Calculations on NbRuB₃ (space group No. 63) (wavelength: 450, thickness: 10) with GGA-PBEsol yield a 450 nm reflectivity of 55 %, a plasmonic figure of merit −ε′/ε″ at 450 nm of 0.00, a L* of 80, a colour coordinate a* of 1, a b* (yellowness/blueness) of 2 and a C*ab of 2.